When a substitutional Nb impurity at the Si site (Nb_{Si}) in tantalum disilicide (TaSi2) [P3112] (1/18 substitution) is calculated with r²SCAN, the lattice parameter along the a axis is 4.792 Å, the lattice constant c is 6.655 Å, the mean distance between the dopant and its 14 nearest neighbours is 2.876 Å and the ΔV_atom/V_atom is 2.035 %.
When a substitutional Pt impurity at the Au site (Pt_{Au}) (site 1 of 2) in Au4RhBa8 [R-3m] (1/8 substitution) is calculated with r²SCAN, the lattice parameter along the a axis is 9.287 Å, the lattice constant c is 22.39 Å, the mean distance between the dopant and its 6 nearest neighbours is 3.262 Å and the ΔV_atom/V_atom is -1.892 %.
We ran r²SCAN on Cu3RuLa4 [Pmm2] and found that its lattice parameter along the a axis is 4.048 Å, its length of lattice vector b is 4.655 Å, its lattice constant c is 10.48 Å, its ρ is 7.124 g/cc, its average distance from each atom to its closest neighbor is 2.775 Å and its average distance between Cu and its 2 nearest neighbours is 2.738 Å.
We ran r²SCAN on Bi2CdCa2 [Cmc21] and found that its lattice parameter along the a axis is 4.726 Å, its length of lattice vector b is 17.78 Å and its lattice constant c is 7.502 Å.
We ran r²SCAN on ZrW4O12 [I4/mmm] and found that its lattice parameter along the a axis is 7.625 Å and its lattice constant c is 7.319 Å.
When a sheet of Hf2ZrS4Se2 is calculated with r²SCAN, the lattice parameter along the a axis is 3.704 Å, the length of lattice vector b is 19.24 Å and the z_max − z_min of the atomic positions is 3.038 Å.
We ran PBEsol on Rh substituting for Pt in L12 PtNi3 [Pm-3m] (1 in 8) and found that its lattice parameter along the a axis is 3.596 Å, its mean distance between the dopant and its 12 nearest neighbours is 2.527 Å and its ΔV_atom/V_atom is -0.358 %.
We ran r²SCAN on a substitutional Hf impurity at the Ca site (Hf_{Ca}) in Al9Y2Ca [R-3m] (1/4 substitution) and found that its lattice parameter along the a axis is 5.587 Å, its lattice constant c is 26.21 Å, its mean distance between the dopant and its 20 nearest neighbours is 3.453 Å and its ΔV_atom/V_atom is -0.758 %.